- ordered Sn1.5Si1.5N4 [Pm, No. 6], aluminum at the silicon position (site 2 of 3), substituted fraction x = 1/6: r²SCAN unit cell dimension a 8.226 Å, lattice parameter b 3.160 Å, c 8.361 Å, avg. dopant–NN distance (4 neighbors) 1.905 Å, change in average atomic volume 1.901 %
- AgCuIn2Se4 [I-4, No. 82]: GGA-PBE unit cell dimension a 6.009 Å, c 12.03 Å
- ordered ScAuSn0.5Ge0.5 [P-4m2, No. 115], manganese at the scandium position (site 2 of 2), substituted fraction x = 1/8: r²SCAN unit cell dimension a 4.495 Å, c 6.322 Å, avg. dopant–NN distance (4 neighbors) 2.694 Å, change in average atomic volume -0.360 %
- In3As2Sb [P1, No. 1], cadmium at the indium position (site 6 of 6), substituted fraction x = 1/12: r²SCAN unit cell dimension a 4.401 Å, lattice parameter b 7.653 Å, c 11.73 Å, avg. dopant–NN distance (4 neighbors) 2.677 Å, change in average atomic volume -0.591 %
- Mg2SSe [R-3m], Br substituting for S, 1 in 8: GGA-PBEsol unit cell dimension a 3.796 Å, c 36.95 Å, avg. dopant–NN distance (6 neighbors) 2.811 Å, change in average atomic volume 2.407 %
- ZrPtSi [Pnma, No. 62], titanium at the zirconium position, 25% Ti substitution: GGA-PBE unit cell dimension a 6.592 Å, lattice parameter b 3.897 Å, c 7.557 Å, avg. dopant–NN distance (15 neighbors) 3.024 Å, change in average atomic volume -2.244 %
- Ni6CuIn5 [Pmm2, No. 25], lead at the indium position (site 5 of 5), 10% Pb substitution: GGA-PBEsol unit cell dimension a 4.242 Å, lattice parameter b 5.150 Å, c 8.915 Å, avg. dopant–NN distance (6 neighbors) 2.593 Å, change in average atomic volume 0.659 %
- CoCuGa3 [P3m1, No. 156]: GGA-PBE unit cell dimension a 4.121 Å, c 4.959 Å
- Li2MnN2 [P-3m1], C substituting for N, 4.17% C: r²SCAN unit cell dimension a 3.009 Å, c 5.298 Å, avg. dopant–NN distance (6 neighbors) 2.008 Å, change in average atomic volume 0.505 %
- AlAs [Cmc21, No. 36], -1% biaxial strain in the (10-10) plane: GGA-PBEsol unit cell dimension a 3.971 Å, lattice parameter b 6.988 Å, c 6.527 Å
- MgGeO3 [Cm, No. 8]: GGA-PBEsol unit cell dimension a 12.45 Å, lattice parameter b 2.982 Å, c 6.044 Å, density ρ 4.423 g/cm³, avg. NN distance rNN 1.839 Å, conventional unit cell angle β 104.1 °; vs lab value: MgGeO3 (ilmenite, R-3): density 4.97 g/cm³
- Hf5Si3 [P63/mcm]: GGA-PBE unit cell dimension a 7.886 Å, c 5.503 Å; vs lab value: a = 7.888, c = 5.557 Å (D8_8, possibly stabilised by C, N, O or B impurities)
- ordered AlP0.4As0.4Sb0.2 [Imm2, No. 44]: r²SCAN unit cell dimension a 4.028 Å, lattice parameter b 4.029 Å, c 28.43 Å
- In2Ga3As4Sb [R3m]: r²SCAN unit cell dimension a 4.202 Å, c 51.53 Å, density ρ 5.438 g/cm³, avg. NN distance rNN 2.507 Å, smallest interatomic separation 2.443 Å
- Hf2SSeTe2 [P3m1]: PBE+D3(BJ) unit cell dimension a 3.697 Å, c 13.14 Å
- GaAl4Sb5 [Cm]: GGA-PBE unit cell dimension a 14.61 Å, lattice parameter b 4.410 Å, c 10.79 Å